Computed values

Compound	Symmetry	Case	Method	Theoretical band gap [eV]
PdTeSe	#14	uniaxial [010] strain of +1.6%, laterally clamped	rVV10	0.00
HfPtPdCu	I-4m2	+2.4% biaxial strain in the (001) plane	LDA (VWN)	0.00